DFT results

SnSi3 (Pmn21), (100) surface, 6.0 Å film, hydrogen-capped by DFT (r2SCAN) -> slab thickness between the outermost non-H nuclei 4.159 Å, d_min (non-H atoms only) 2.340 Å
Ge3Si (P63mc), (10-10) surface, 10.4 Å film, hydrogen-capped by DFT (PBE) -> slab thickness between the outermost non-H nuclei 9.231 Å, d_min (non-H atoms only) 2.421 Å
2H-SiC(10-10) surface (P6₃mc), film thickness: 8.0 Å, termination: H by DFT-LDA -> slab thickness between the outermost non-H nuclei 6.131 Å, d_min (non-H atoms only) 1.859 Å
Si2GeSn (R3m), (11-20) surface, 4.1 Å film, hydrogen-capped by DFT (PBEsol) -> slab thickness between the outermost non-H nuclei 2.172 Å, d_min (non-H atoms only) 2.346 Å
SiGe(11-20) surface (P3m1), film thickness: 7.9 Å, termination: H by DFT (PBEsol) -> slab thickness between the outermost non-H nuclei 5.979 Å, d_min (non-H atoms only) 2.351 Å
SnGe(010) surface (Imm2), film thickness: 21.5 Å, termination: H by DFT (PBE) -> slab thickness between the outermost non-H nuclei 18.79 Å, d_min (non-H atoms only) 2.493 Å
diamond cubic Si (Fd-3m), (001) surface, 12.2 Å film, hydrogen-capped by DFT (PBEsol) -> slab thickness between the outermost non-H nuclei 10.80 Å, d_min (non-H atoms only) 2.338 Å
Si₃Ge₂Sn(100) surface (Imm2), film thickness: 8.0 Å, termination: H by DFT (PBEsol) -> slab thickness between the outermost non-H nuclei 6.148 Å, d_min (non-H atoms only) 2.381 Å